Simulation summary

When the gas-phase oxidative addition MoCp2 + SiH2Cl2 → MoH(SiHCl2)Cp2 is calculated with r2SCAN-D4//ωB97X-D3(BJ) (remark: the same calculation in ωB97M-V missed its lab check on activation energies), the activation enthalpy at 298 K (from separated reactants, triplet path) is -9.3 kJ/mol.
We ran PBE0-D3(BJ) on the gas-phase reaction NiBr2 + H2 → NiHBr + HBr (remark: not checked against measurements; the saddle lies below the separated products; oxidative addition wasn't searched) and found that its activation enthalpy at 298 K (one step, from separated reactants) is 117.3 kJ/mol and its activation entropy at 298 K and 1 bar (one step, from separated reactants) is -73 J/(mol K).
We ran ωB97M-V//PBE0-D3(BJ) on the gas-phase reaction TaF5 + SiH4 → TaHF4 + SiH3F (remark: not checked against measurements) and found that its activation enthalpy at 298 K (one step, from separated reactants) is 68.3 kJ/mol, its Gibbs energy of activation at 298 K and 1 bar (one step, from separated reactants) is 108 kJ/mol, its Gibbs energy of activation at 500 K and 1 bar (one step, from separated reactants) is 137 kJ/mol and its Gibbs energy of activation at 700 K and 1 bar (one step, from separated reactants) is 165 kJ/mol.
When the gas-phase reaction SbEt3 + NH3 → SbEt2(NH2) + C2H6 is calculated with ωB97M(2)//PBE0-D3(BJ) (remark: not checked against measurements; the barrier from the reactants' complex may be much higher), the activation enthalpy at 298 K (one step, from separated reactants) is 206.2 kJ/mol.
When the protonolysis reaction BBr3(g) + N2H4(g) → BBr2NHNH2(g) + HBr(g) is calculated with r2SCAN-D4//ωB97X-D3(BJ) (remark: the same calculation in ωB97M-V missed its lab check on activation energies), the activation enthalpy at 298 K (from separated reactants, singlet path) is -32.7 kJ/mol.
When the gas-phase reaction MoCpMe(CO)3 + H2 → MoCpH(CO)3 + CH4 is calculated with r2SCAN-D4//PBE0-D3(BJ) (remark: not checked against measurements; oxidative addition wasn't searched), the activation enthalpy at 298 K (one step, from separated reactants) is 181.0 kJ/mol.
When the gas-phase reaction Bi(OtBu)3 + NH3 → Bi(NH2)(OtBu)2 + tBuOH is calculated with r2SCAN-D4//PBE0-D3(BJ) (remark: not checked against measurements; the barrier from the reactants' complex may be much higher), the activation enthalpy at 298 K (one step, from separated reactants) is 51.0 kJ/mol.
When the gas-phase reaction Ru(cyclo[CHCHCHCHN])(EtCp) + Si(OH)(NH2)3 → Ru(cyclo[CHCHCHCHN])(OSi(NH2)3) + EtCpH (second reactant: a molecular model of a silanol on nitride; surface modeled: silicon nitride; EtCpH: 1-ethylcyclopentadiene) is calculated with PBE0-D3(BJ)//ωB97X-D3(BJ) (remark: not checked against measurements; the saddle lies below the separated products; another of the model's groups binds in the highest saddle, which may lie too low; part of the path wasn't followed, so the barrier may be higher), the activation enthalpy at 298 K (from separated reactants, singlet path) is 153.8 kJ/mol.
We ran ωB97M(2)//ωB97M-V on the gas-phase reaction ScCl3 + H2O → ScCl2(OH) + HCl (remark: not checked against measurements; the saddle lies below the separated products; the reactants first form a complex; a lower saddle may have been missed; the barrier from the reactants' complex may be much higher) and found that its activation enthalpy at 298 K (one step, from separated reactants) is -31.7 kJ/mol.
When the gas-phase reaction Ge(NMe2)2 → GeH(NMe2) + MeN=CH2 is calculated with PBE0-D3(BJ) (remark: not checked against measurements), the activation enthalpy at 298 K (one step) is 150.3 kJ/mol and the activation entropy at 298 K and 1 bar (one step) is 7 J/(mol K).
When the gas-phase reaction Hf(OEt)4 → HfH(OEt)3 + MeCHO is calculated with ωB97M(2)//ωB97M-V (remark: not checked against measurements; the saddle lies below the separated products), the activation enthalpy at 298 K (one step) is 201.1 kJ/mol.
When the gas-phase reaction PCl3 + NH3 → PCl2(NH2) + HCl is calculated with ωB97M(2)//PBE0-D3(BJ) (remark: not checked against measurements; the barrier from the reactants' complex may be much higher), the activation enthalpy at 298 K (one step, from separated reactants) is 38.1 kJ/mol.
When the protonolysis reaction AlF3(g) + HCl(g) → AlClF2(g) + HF(g) is calculated with CCSD(T)//ωB97X-D3(BJ) (remark: the same calculation in ωB97M-V missed its lab check on activation energies; the saddle lies below the separated products), the activation enthalpy at 298 K (from separated reactants, singlet path) is -16.7 kJ/mol.
When the gas-phase reaction Hf(OMe)3(OiPr) → Hf(OH)(OMe)3 + propene is calculated with r2SCAN-D4//PBE0-D3(BJ) (remark: not checked against measurements), the activation enthalpy at 298 K (one step) is 243.9 kJ/mol.
We ran PBE0-D3(BJ)//ωB97X-D3(BJ) on the gas-phase protolysis MoH2Cp2 + HCl → MoHCp2Cl + H2 (remark: the same calculation in ωB97M-V missed its lab check on activation energies) and found that its activation enthalpy at 298 K (from separated reactants, singlet path) is 103.4 kJ/mol.
We ran ωB97M(2)//PBE0-D3(BJ) on the gas-phase reaction Al(CH3)F2 → AlF + CH3F (remark: the same calculation in ωB97M-V missed its lab check on main-group barriers; the program warned about an electronic state) and found that its activation enthalpy at 298 K (one step) is 435.3 kJ/mol.
We ran ωB97M-V//ωB97X-D3(BJ) on the gas-phase protolysis WOCl4 + (CH3)2NNH2 → WO(CH3N(CH3)NH)Cl3 + HCl (remark: this method missed its lab check on activation energies) and found that its activation enthalpy at 298 K (from separated reactants, singlet path) is -35.8 kJ/mol.
When BBr3 + Si2H6 → BHBr2 + SiH3SiH2Br (gas-phase ligand exchange) is calculated with PBE0-D3(BJ)//ωB97X-D3(BJ) (remark: not checked against measurements), the activation enthalpy at 298 K (from separated reactants, singlet path) is 62.7 kJ/mol.
We ran r2SCAN-D4//PBE0-D3(BJ) on the gas-phase reaction TaCl4(OMe) → TaHCl4 + HCHO (remark: not checked against measurements; the saddle lies below the separated products) and found that its activation enthalpy at 298 K (one step) is 223.5 kJ/mol.
We ran PBE0-D3(BJ)//ωB97M-V on the gas-phase reaction Ir(acac)(chd) + H2 → IrH(chd) + Hacac (acac: acetylacetonato, chd: 1,3-cyclohexadiene) (remark: not checked against measurements; the saddle lies below the separated products; oxidative addition wasn't searched) and found that its activation enthalpy at 298 K (one step, from separated reactants) is 99.2 kJ/mol.
We ran PW6B95-D3(BJ)//ωB97X-D3(BJ) on the gas-phase silylation MoOCl3 + SiHCl3 → MoO(SiCl3)Cl2 + HCl (remark: not checked against measurements) and found that its activation enthalpy at 298 K (from separated reactants, doublet path) is 115.0 kJ/mol.
When the gas-phase reaction Hdmap → CH3N(CH3)CH2CHCH2 + H2O (Hdmap: 1-dimethylamino-2-propanol) is calculated with PBE0-D3(BJ) (remark: the same calculation in ωB97M-V missed its lab check on main-group barriers), the activation enthalpy at 298 K (one step) is 268.2 kJ/mol and the activation entropy at 298 K and 1 bar (one step) is -2 J/(mol K).
We ran CCSD(T)//PBE0-D3(BJ) on the gas-phase reaction As(NHtBu)3 → As(NH2)(NHtBu)2 + Me2C=CH2 (remark: not checked against measurements) and found that its activation enthalpy at 298 K (one step) is 281.8 kJ/mol.
When RhCl3 + Si2H6 → RhHCl2 + SiH3SiH2Cl (gas-phase ligand exchange) is calculated with PW6B95-D3(BJ)//ωB97X-D3(BJ) (remark: not checked against measurements; a ground state's spin is unsure), the activation enthalpy at 298 K (from separated reactants, triplet path) is -60.8 kJ/mol.